Sc3Rh4Cu (P4/mmm) was studied in r2SCAN, where its magnetization M equals 0.00 μB per atom. Within r2SCAN, In4Au3K (P4/mmm) is found to have a V/N of 25.1 Å3/atom. Within r2SCAN, a neutral barium vacancy (VBa) in Ag5Ba (P6/mmm) is found to have a ΔM_tot per vacancy of 0.00 μ_B. Within HSE06, Mn4MgO8 (P-1) is found to have a largest atomic magnetic moment of 3.27 μ_B, a magnetisation μ0M of 0.00 T and an energy advantage of parallel spin alignment over the best alternative arrangement of -34 meV per magnetic atom. Within evGW0, chalcopyrite cadmium tin phosphide is found to have a calculated band gap of 1.17 eV. In the lab, it shows a band gap of 1.17 eV (chalcopyrite, direct, lowest interband transition A). Within RPA, on RPBE's structures, NbTa4Si3(110) (I4/mcm) (sites: 2) is found to have a ΔE_ads of CO at the RPA level of -2.61 eV. Within r2SCAN, Ta3V3C (Fd-3m) is found to have a formation energy of -0.34 eV per atom. Within HSE06, Cd2Hg2MgTe5 (I-4m2) is found to have a calculated band gap of 1.05 eV.